DFT results

Task: estimate the rev-vdW-DF2 result for Si3H8 on silicon-terminated tetragonal WSi2(112) with a pre-existing N(CH3)2 coverage of 4.0 per nm² (1.24 nm² cell).
Answer: net atoms-in-molecules (AIM) charge of the adsorbate 0.00 e, adsorbate-induced work function change 0.11 eV and largest harmonic frequency of the adsorbed species 2156 cm⁻¹

Task: estimate the DD-r2SCAN result for Pt on Al's site in α-Al2O3 [R-3c] (net spin 2 μB at charge -1 and 1 μB at charge -2) (remark: one charge is never the lowest (negative U); such values missed their lab check).
Answer: Franck–Condon relaxation energy in charge state -1 after a vertical transition from charge state -2 2.38 eV, Huang–Rhys factor for lattice relaxation after the charge-state change -2 → -1, evaluated in charge state -1 98, effective phonon energy ħΩ in charge state -1, along the -1/-2 configuration coordinate 21 meV, Franck–Condon relaxation energy in charge state -2 after a vertical transition from charge state -1 1.84 eV, Huang–Rhys factor for lattice relaxation after the charge-state change -1 → -2, evaluated in charge state -2 99 and effective phonon energy ħΩ in charge state -2, along the -1/-2 configuration coordinate 15 meV

Q: What does r2SCAN+rVV10 on rev-vdW-DF2 geometries give for an ordered monolayer of the carboxylic acid C5H10O2 (R-COOH → RCOO* + H*, R = butyl, H* on a surface anion) on bare (010) facet of the β polymorph of Ga2O3 (1.46 molecules per nm², 1 per cell) (remark: this kind of calculation missed its lab check; such changes were mostly too negative)?
A: The work function shift relative to the uncoated surface, from the vacuum potential step in the absence of band bending is -1.39 eV.

Q: What does r2SCAN give for phosphorus-doped ZnTe (F-43m) with a dopant concentration of 5.6×10²⁰ atoms/cm³ (3.12% of the tellurium replaced) (periodic array of neutral dopants, at the undoped r2SCAN+rVV10 lattice, no spin-orbit coupling) (remark: not checked against measurements)?
A: The ε_v − ε_F for the undoped host with a jellium background at matched hole concentration is 0.160 eV.

Task: estimate the PBEsol on r2SCAN+rVV10 geometries result for a substrate-free ZrO2 film with a thickness of 6 cation layers, cut parallel to the (001) plane of the polar Pca21 crystal (polar axis c, 1×2 cell, with 2 × (OH⁻ added on the positive face and H⁺ added on the negative face), doped with 1 Hf for Zr per 53 Å² cell, dopants in the outermost cation layer at the polarization's negative face) (remark: the same calculation in r2SCAN+rVV10 missed its lab check).
Answer: segregation energy from the film's middle (negative if favorable) 0.030 eV per Hf

Q: What does PBEsol on HSE06 geometries give for a Ga vacancy complexed with S incorporated on the P sublattice (VGa–SP) in 3C-GaP (charge 0, spin 1, about C3v symmetry, nucleus: Ga with 4 P at 2.36 to 2.37 Å, 4.63 Å from the atom with the most spin, mean of 3 alike)?
A: The Voronoi spin population of the atom is 0.000 electrons.

Task: estimate the HSE06 on r2SCAN geometries result for an O atom (bonded to 4 In; 2.97 Å from the defect) at an O vacancy (charge 0; the missing O was bonded to 4 In; nearest metals In at 1.8 Å, In at 2.1 Å, In at 2.3 Å, In at 2.7 Å and Ga at 3.7 Å) in amorphous InGaO_x (In/Ga = 2/1) (remark: such values missed their lab check; a learned potential made the glass).
Answer: electric quadrupole coupling constant C_Q of the O-17 nucleus -3.92 MHz

Task: estimate the result of a collision-limit estimate on ωB97M-V//PBE0-D3(BJ) for the gas-phase reaction GaH2(CF3) → GaH2 + CF3 (remark: not checked against measurements).
Answer: log10(k∞,max/s⁻¹) at 200 °C -16.5